Computed values

[the RPA on formation and cohesion (on r2SCAN's orbitals)] lithium carbide Li₂C₂ [Immm]: compound formation energy from RPA total energies = -0.17 eV atom⁻¹, E_coh (RPA) = 4.43 eV atom⁻¹; vs experiment: formation enthalpy -59.5 kJ/mol (orthorhombic, 298.15 K)
[r2SCAN+rVV10] ruthenium telluride Ru₃Te₅ [C2/c]: E_f = -0.3 eV atom⁻¹
[r2SCAN+rVV10] Mn2Al3 [I4/mmm]: atomic volume = 14 Å³/atom
[r2SCAN+rVV10] thorium protactinium gold arsenide Th₂PaAuAs₂ [P3̄m1], non-spin-polarized: E_f = -1.1 eV atom⁻¹